{"formula": "Ag2Ga7Sr3", "sg": "C2/m, #12", "xc": "r2SCAN+SOC", "density of states N(E) averaged over approximately EF ± 0.4 eV [states/eV per atom]": 0.358}